| crystal | symmetry | case | functional | remark | electron work function [eV] |
|---|---|---|---|---|---|
| (10-10) ordered YPt2In0.5Ga0.5 surface | P-3m1 | 11.5 Å film | r2SCAN+D3(BJ) | - | 3.71 |
| yttrium gold aluminum silicide Y3AuAl3Si2 | P-62m | (10-10) face, 12.0 Å film | DFT (r2SCAN) | - | 2.86 |
| Ba2ScO4 | I4/mmm | (001) surface, 13.2 Å film | OFR2 | - | 4.03 |
| Ir-Co-Cu-Al compound IrCoCuAl | - | (110)-oriented slab, about 8 Å thick, with Ru for the outermost Al | SCAN+rVV10 | doubtful | 5.19 |